First-principles data

## α-cristobalite SiO2(101) with 4.9 NH2 per nm², band of the rock of CH3 bonded to C (mixed with the rock of CH2 bonded to C and N; the 3rd highest in wavenumber of 3 such; 2 modes per cell) at the reacting site after the step N-H* + Hf(NEtMe)4 → N-Hf(NEtMe)3* + HNEtMe, 1.6 nm² cell
r2SCAN+rVV10 results
remark: such values missed their lab check in r2SCAN+rVV10; one of several forms of this termination; the product may have lower forms
position of the band's lowest-lying mode in the harmonic approximation: 786 1/cm
highest harmonic normal-mode frequency within the band: 796 1/cm
band position in the harmonic approximation with the electric vector perpendicular to the surface: 787 1/cm
harmonic wavenumber ν̃ probed by an in-plane electric field: 794 1/cm